HSE06 ΔSCF on r2SCAN+rVV10 geometries run on hydroxylated m-HfO2(-111) slab with 2.3 singly coordinated and 2.3 bridge-bonded OH groups per nm² of surface, surface Hf atom (bonded to 6 O, and to F of the adsorbate; 1.6 Å below the adsorbate-free surface's top heavy atom; one of 2 alike) beside intact adsorbed ClF3, surface coverage 0.76 nm⁻² (remark: its lab check passed, but had no case like this; partly dissociated, with a bond stretched by over 18%; its calibration, in a metal, may not carry over; at best metastable, as a reacted form is lower; less sure for a transition metal in a compound) finished: E_B(Hf 4f7/2) (adsorbate-free surface E_vac = 0, calibrated to one experimental line) = 21.55 eV